formula  space group  system  functional  remark  result
beta-Si3N4  P63/m  Cr on Si's site, charge 0, spin 1, about Cs symmetry, nucleus: N with 2 Si at 1.73 Å and 1 Cr at 1.79 Å, 1.79 Å from the atom with the most spin  r2SCAN on HSE06 geometries  in a test radical the isotropic part was over 25% off the all-electron value  isotropic part of the nitrogen-14 hyperfine tensor -4.76 MHz; axial part b of the ¹⁴N hyperfine interaction (A∥ = a_iso + 2b) 0.56 MHz
N2 O1 Si2  Cmc21, no. 36  F-vacancy pair (FO–VSi), charge -2, spin 1/2, about C1 symmetry, nucleus: N with 3 Si at 1.72 to 1.76 Å, 2.63 Å from the atom with the most spin  PBEsol on HSE06 geometries  -  isotropic part of the nitrogen-14 hyperfine tensor 7.22 MHz; axial part b of the ¹⁴N hyperfine interaction (A∥ = a_iso + 2b) 3.05 MHz; ¹⁴N nuclear quadrupole coupling constant -1.95 MHz; local spin population from Voronoi analysis 0.057 electrons
c-BN  -  boron–nitrogen divacancy (VB–VN), charge +2, spin 1, about C3v symmetry, nucleus: N with 4 B at 1.56 to 1.58 Å, 2.47 Å from the atom with the most spin, mean of 3 alike  HSE06  -  isotropic part of the nitrogen-14 hyperfine tensor 2.78 MHz; axial part b of the ¹⁴N hyperfine interaction (A∥ = a_iso + 2b) 1.05 MHz; ¹⁴N nuclear quadrupole coupling constant 0.15 MHz; EFG asymmetry parameter η 0.24; local spin population from Voronoi analysis 0.032 electrons; site-projected net spin of s character (PAW sphere) 0.002 electrons
wurtzite GaN  P63mc, no. 186  Cu replacing Ga (CuGa), charge +1, spin 3/2, about C3v symmetry, nucleus: N with 1 Cu at 1.96 Å and 3 Ga at 1.97 Å, 1.96 Å from the atom with the most spin  PBEsol on HSE06 geometries  -  isotropic part of the nitrogen-14 hyperfine tensor 7.01 MHz; axial part b of the ¹⁴N hyperfine interaction (A∥ = a_iso + 2b) 3.42 MHz; ¹⁴N nuclear quadrupole coupling constant 0.85 MHz; local spin population from Voronoi analysis 0.330 electrons
2H-AlN  -  O-vacancy pair (ON–VN), charge +1, spin 1/2, about Cs symmetry, nucleus: N with 4 Al at 1.88 to 1.89 Å, 4.75 Å from the atom with the most spin, mean of 2 alike  HSE06  -  isotropic part of the nitrogen-14 hyperfine tensor 12.1 MHz; axial part b of the ¹⁴N hyperfine interaction (A∥ = a_iso + 2b) 1.49 MHz; ¹⁴N nuclear quadrupole coupling constant 0.20 MHz; EFG asymmetry parameter η 0.46; local spin population from Voronoi analysis 0.033 electrons; site-projected net spin of s character (PAW sphere) 0.004 electrons
beta-Ga2O3  -  N-N pair (NO–NO), charge +1, spin 1/2, on the O site with 3 Ga at a mean 1.87 Å and the O site with 3 Ga at a mean 1.87 Å, about C2h symmetry, nucleus: N with 1 N at 1.37 Å and 3 Ga at 1.97 to 2.30 Å, part of the defect and with the most spin, mean of 2 alike  DD-PBE0 on HSE06 geometries  this charge is never the stable one  isotropic part of the nitrogen-14 hyperfine tensor 16.3 MHz; axial part b of the ¹⁴N hyperfine interaction (A∥ = a_iso + 2b) 20.3 MHz; ¹⁴N nuclear quadrupole coupling constant -3.82 MHz; local spin population from Voronoi analysis 0.386 electrons
cubic diamond (C)  -  N in an interstitial position (N_i), charge 0, spin 1/2, about C2v symmetry, nucleus: N with 3 C at 1.27 to 1.38 Å, part of the defect, 1.27 Å from the atom with the most spin  r2SCAN on HSE06 geometries  in a test radical the isotropic part was over 25% off the all-electron value  isotropic part of the nitrogen-14 hyperfine tensor -8.08 MHz; axial part b of the ¹⁴N hyperfine interaction (A∥ = a_iso + 2b) 0.61 MHz
α-quartz SiO2  P3221  As on Si's site next to N on O's site, charge +1, spin 1/2, about C1 symmetry, nucleus: N with 1 As at 1.76 Å and 1 Si at 1.76 Å, part of the defect and with the most spin  r2SCAN on HSE06 geometries  in a test radical the isotropic part was over 25% off the all-electron value  isotropic part of the nitrogen-14 hyperfine tensor 51.6 MHz; axial part b of the ¹⁴N hyperfine interaction (A∥ = a_iso + 2b) 40.6 MHz